Simulation summary

| compound | system | method | remark | log10 of the site-normalized forward reaction rate in s⁻¹ at 250 °C, treating the reaction as irreversible |
|---|---|---|---|---|
| clean Si₀.₅Ge₀.₅(100)-p(2×2) with buckled dimers | reaction SiH3Cl → SiH3* + Cl*, 1.22 nm² cell, gas at 10 Pa | transition-state theory on rev-vdW-DF2//r²SCAN+rVV10 | this method missed its lab check on sticking probabilities; a lower path may exist; no saddle was found; one random arrangement of the alloy | 4.5 |